First-principles data

According to PBEsol on HSE06 geometries, Ga on Ge's site in rutile GeO2 (space group P42/mnm) (charge 0, spin 1/2, about Cs symmetry, nucleus: Ge with 6 O at 1.83 to 1.97 Å, 1.97 Å from the atom with the most spin) has a quadrupole coupling eQVzz/h of ⁷³Ge of 17.1 MHz and a net spin on the atom (in its Voronoi cell) of -0.005 electrons. According to DD-PBE0 on HSE06 geometries, Ge on Si's site next to Hf on Si's site in β-Si3N4 (space group P63/m) (charge -1, spin 1/2, about C1 symmetry, nucleus: Ge with 4 N at 1.79 to 1.83 Å, part of the defect, 3.33 Å from the atom with the most spin) (remark: this charge is never the stable one) has a quadrupole coupling eQVzz/h of ⁷³Ge of 21.2 MHz and a net spin on the atom (in its Voronoi cell) of 0.002 electrons. According to DD-PBE0 on HSE06 geometries, a defect pair of oxygen-site carbon and aluminum-site germanium in α-Al2O3 (space group No. 167) (charge +1, spin 1, about C1 symmetry, nucleus: Ge with 1 C at 1.86 Å and 5 O at 1.86 to 2.03 Å, part of the defect, 1.86 Å from the atom with the most spin) has a quadrupole coupling eQVzz/h of ⁷³Ge of 73.8 MHz and a net spin on the atom (in its Voronoi cell) of 0.005 electrons.